Computed values

Within HSE, trigonal Rh2Ag [P-3m1, trigonal] is found to have a DOS within ~0.4 eV of E_F of 0.732 states/eV per atom, a VRH shear modulus G of 80.90 GPa, an isotropic Young's modulus in the Voigt–Reuss–Hill (VRH) scheme of 211.8 GPa, a C11 of 350.6 GPa, a C12 of 122.0 GPa and a C13 of 107.1 GPa.